Compound	Case	Theory	Remark	avg. ΔBE(In 3d) (3 sites bonded to 5 O, vs. mean In BE of the defect-free film) [eV]
low-density amorphous InGaZnO₄ (4.75 g/cm³)	metal with a share of the trapped electrons at interstitial H (charge -1; with two electrons trapped on metals)	r2SCAN ΔSCF	not checked against measurements; a learned potential made the glass; without the cell's charged background, about 0.2 eV higher per unit of positive charge; some sites may ionize in a larger cell; some sites include a lasting rearrangement of the glass; most sites are probably less stable than at charge +1	-0.64